Simulation summary

formula  case  method  remark  isotropic part of the ²⁵Mg hyperfine tensor [MHz]  anisotropic ²⁵Mg hyperfine coupling constant b (A∥ = a + 2b) [MHz]
B1 MgO  aluminum–vacancy complex (Al_Mg–V_Mg), charge +1, spin 1, about C2v symmetry, nucleus: Mg with 6 O at 2.04 to 2.15 Å, 2.15 Å from the atom with the most spin, mean of 4 alike  HSE06  the isotropic part lacks core polarization  1.15  -0.11
h-BN  carbon–magnesium complex (C_N–Mg_B), at the measured lattice, charge +1, spin 1/2, about Cs symmetry, nucleus: Mg with 3 N at 2.01 to 2.10 Å and 1 C at 2.10 Å, part of the defect, 2.01 Å from the atom with the most spin  PBEsol on HSE06 geometries  the isotropic part lacks core polarization  4.29  -0.10